| formula | space group | case | theory | remark | result |
|---|---|---|---|---|---|
| α-Al₂O₃ | R3̄c | complex formed by an oxygen self-interstitial and a hydrogen interstitial (Oᵢ–Hᵢ), charge -1, atom: O with 1 H at 0.99 Å, 3 Al at 1.88 to 1.92 Å and 3 O at 2.08 to 2.32 Å, 1.0 Å from the defect | r2SCAN ΔSCF | such values missed their lab check | ΔEB(O 1s) relative to the perfect crystal -0.12 eV; initial-state O 1s binding-energy shift with respect to the pristine crystal -0.39 eV; final-state contribution to the O 1s core-level shift relative to the perfect crystal 0.27 eV |
| monoclinic HfO2 | P21/c | W on Hf's site, charge +2, atom: O with 1 W at 1.87 Å and 2 Hf at 2.20 to 2.26 Å, 1.9 Å from the defect | r2SCAN ΔSCF | such values missed their lab check | O 1s core-level shift relative to the same site in the perfect crystal 1.36 eV; O 1s XPS chemical shift vs. the mean of all oxygen sites in the defect-free crystal 1.11 eV; O 1s initial-state CLS vs. the equivalent site in defect-free bulk 1.76 eV; final-state contribution to the O 1s core-level shift relative to the same site in the perfect crystal -0.40 eV |
| amorphous InGaZnO₄ with a low mass density of 5.24 g cm⁻³ | - | O atom (neighbours Ga at 1.89 Å (which has 4 O), In at 2.05 Å (5 O), In at 2.09 Å (6 O); 3.39 Å from the defect) at interstitial H (charge -1; as H on metal; nearest metals Ga at 1.6 Å, Zn at 2.4 Å, Zn at 2.4 Å, Zn at 2.8 Å and In at 3.0 Å) | HSE06 ΔSCF on r2SCAN geometries | not checked against measurements; a learned potential made the glass; usually not the lowest form at this charge; without the cell's charged background, about 0.2 eV higher per unit of positive charge | ΔBE(O 1s) relative to the O mean in the defect-free film -0.54 eV |
| SiO₂-on-silicon system with (111) substrate orientation | - | O atom (bonded to 2 Si at 1.63 to 1.67 Å with an angle of 138°; 3.7 Å from the defect's centre; 0.8 Å into the amorphous SiO2 from the interface) at a Si dangling bond (backed by three Si, a centre of the Pb family) (charge -1; 0.4 Å into the Si from the interface) in a stack | PBEsol ΔSCF on HSE06 geometries | atoms' shifts narrowly missed their lab check; one small model of the interface | ΔEB(O 1s) referenced to the average line position inside the a-SiO₂ layer without the defect -1.45 eV; O 1s initial-state shift with respect to the average binding energy in the interior of the amorphous SiO₂ without the defect -0.28 eV; total minus initial-state O 1s BE shift, both measured from the mean line inside the amorphous SiO₂ with the defect absent -1.17 eV |
| bilayer of a-Al₂O₃ on top of a-InGaZnO₄ | - | O atom (bonded to 3 Al at 1.77 to 1.87 Å; 4.3 Å from the defect's centre; 4.6 Å into the amorphous Al2O3 from the interface) at an O vacancy (charge 0; 0.4 Å into the amorphous Al2O3 from the interface) in a stack | r2SCAN ΔSCF on HSE06 geometries | atoms' shifts narrowly missed their lab check; one small model of the interface; includes a wider rearrangement of the stack | ΔEB(O 1s) relative to the same atom in the defect-free system -0.10 eV |
| amorphous In-Zn-O with In:Zn = 1:1 | - | O atom (neighbours Zn at 1.92 Å (which has 4 O), Zn at 1.92 Å (4 O), In at 2.24 Å (5 O), In at 2.44 Å (6 O)), pristine structure from quench run 2 | LAK ΔSCF on r2SCAN geometries | not checked against measurements; a learned potential made the glass | ΔBE(O 1s) relative to the O mean in the defect-free film 0.16 eV |
| In-Ga-Zn oxide (amorphous, 3:2:1 metal atomic ratio) | - | O atom (neighbours Ga at 1.83 Å (which has 4 O), In at 2.18 Å (5 O), In at 2.21 Å (5 O); 2.43 Å from the defect) at interstitial H (charge -1; as H on metal; nearest metals Ga at 1.6 Å, In at 2.5 Å, In at 2.7 Å, Ga at 3.2 Å and Ga at 3.3 Å) | HSE06 ΔSCF on r2SCAN geometries | not checked against measurements; a learned potential made the glass; usually not the lowest form at this charge; includes a lasting rearrangement of the glass; without the cell's charged background, about 0.2 eV higher per unit of positive charge | ΔBE(O 1s) relative to the O mean in the defect-free film 0.05 eV |
| Mo(110) with half a monolayer of O adsorbed at three-fold hollows in a (2×1) pattern | - | O atom (in C8H10O2Ru; bonded to C, and to 2 Mo of the surface) of reacted tricarbonyl(2,3-dimethylbutadiene)ruthenium (split into C8H10O2Ru (on Mo and O) and CO (on Mo)), adsorbate coverage of 0.89 per nm² | RPBE ΔSCF on r2SCAN+rVV10 geometries | not checked against measurements; other products may be lower | O 1s core-level shift relative to O bonded to C in gas-phase Ru(dmbd)(CO)₃, with the work function of the adsorbate-free surface added -2.44 eV |
| zincite (ZnO) | - | complex formed by a magnesium-for-zinc substitution and a gallium-for-zinc substitution (Mg_Zn–Ga_Zn), charge +1, atom: O with 1 Ga at 1.88 Å, 1 Mg at 2.00 Å and 2 Zn at 2.03 Å, 1.9 Å from the defect | PBEsol ΔSCF on r2SCAN geometries | such values missed their lab check | ΔEB(O 1s) relative to the perfect crystal 0.94 eV |
| amorphous In-Ga-O with In:Ga = 3:1 | - | O atom (of a hydroxyl; neighbours In at 2.14 Å (which has 6 O), In at 2.25 Å (6 O), In at 2.27 Å (6 O); H at 0.995 Å; 0.99 Å from the defect) at an O vacancy holding two H (charge +2; as one H on metal and a hydroxyl; the missing O was bonded to 1 In and 2 Ga; nearest metals In at 1.8 Å, Ga at 1.8 Å, Ga at 2.7 Å, Ga at 2.9 Å and Ga at 3.5 Å) | LAK ΔSCF on r2SCAN geometries | a learned potential made the glass; without the cell's charged background, about 0.2 eV higher per unit of positive charge | ΔBE(O 1s) relative to the O mean in the defect-free film 1.45 eV |
| amorphous In-Ga-Zn oxide (In:Ga:Zn = 3:1:2) | - | O atom (neighbours Ga at 1.88 Å (which has 4 O), In at 2.20 Å (5 O), In at 2.25 Å (6 O), In at 2.33 Å (5 O); 2.71 Å from the defect) at an O vacancy holding one H (charge +1; as H on metal; the missing O was bonded to 3 In; nearest metals In at 2.0 Å, In at 2.0 Å, In at 2.2 Å, Ga at 3.5 Å and Zn at 3.7 Å) | LAK ΔSCF on r2SCAN geometries | not checked against measurements; a learned potential made the glass; without the cell's charged background, about 0.2 eV higher per unit of positive charge | ΔBE(O 1s) relative to the O mean in the defect-free film 0.75 eV |
| Ga₂O₃ in the amorphous phase | - | O atom (neighbours Ga at 1.84 Å (which has 4 O), Ga at 1.88 Å (5 O), Ga at 1.95 Å (3 O); 3.14 Å from the defect) at an O vacancy holding one H (charge -1; as H on metal; the missing O was bonded to 3 Ga; nearest metals Ga at 1.6 Å, Ga at 1.6 Å, Ga at 2.1 Å, Ga at 3.3 Å and Ga at 3.4 Å) | r2SCAN ΔSCF | not checked against measurements; a learned potential made the glass; metals trap two of the electrons, and in HSE06 such forms are almost never as stable as charge +1; without the cell's charged background, about 0.2 eV higher per unit of positive charge | ΔBE(O 1s) relative to the O mean in the defect-free film 0.42 eV |
| amorphous Ga-Zn oxide (Ga:Zn = 5:1) | - | O atom (of those within 4 Å) whose 1s level changes most at an O vacancy (charge 0) | HSE06 ΔSCF on r2SCAN geometries | not checked against measurements; a learned potential made the glass | mean O 1s core-level binding-energy shift over 7 sites (relative to the O mean in the defect-free film) -0.64 eV; XPS binding-energy shift of O 1s from the oxygen average in the defect-free film (lowest value among 7 sites) -1.43 eV; highest O 1s core-level shift among 7 sites, relative to the mean O 1s binding energy of the defect-free film -0.06 eV; 1σ width of the O 1s core-level shift (CLS) distribution for 7 sites 0.55 eV |
| In-Ga-Zn oxide (amorphous, 5:1:6 metal atomic ratio) | - | O atom (neighbours Zn at 1.97 Å (which has 4 O), Zn at 2.04 Å (4 O), In at 2.13 Å (4 O), In at 2.27 Å (6 O); 2.62 Å from the defect) at an O vacancy holding one H (charge +1; as H on metal; the missing O was bonded to 1 In, 1 Ga and 1 Zn; nearest metals Ga at 1.8 Å, In at 2.0 Å, Zn at 2.8 Å, In at 3.4 Å and Zn at 3.7 Å) | LAK ΔSCF on r2SCAN geometries | not checked against measurements; a learned potential made the glass; without the cell's charged background, about 0.2 eV higher per unit of positive charge | ΔBE(O 1s) relative to the O mean in the defect-free film 0.20 eV |
| TiN(001)/m-ZrO₂(010)/TiN(001) (+5.5 O/nm²) | - | O atom (bonded to 5 Ti at 2.08 to 2.33 Å; 0.1 Å from the defect's centre; in the electrode's outer plane) at an N vacancy (in the electrode's outer plane) in a stack | r2SCAN ΔSCF | atoms' shifts narrowly missed their lab check; one small model of the interface; includes a wider rearrangement of the stack; atoms move off their sites | ΔEB(O 1s) relative to the same atom in the defect-free system 0.48 eV |
| clean (0001) surface of hexagonal La₂O₃ | - | surface O atom (bonded to 2 La, and to Hf of the adsorbate; 0.9 Å above the adsorbate-free surface's top heavy atom) beside the adsorbed product of the step HfCl4 → HfCl3* + Cl*, adsorbate coverage of 0.83 per nm² | r2SCAN ΔSCF on r2SCAN+rVV10 geometries | its lab check passed, but had no case like this; the substrate's O line converged slowly; the product may have lower forms; a little less sure, as it converged slowly | XPS chemical shift of O 1s from the substrate component 1.23 eV; final-state contribution to the O 1s core-level shift relative to the substrate peak 0.32 eV |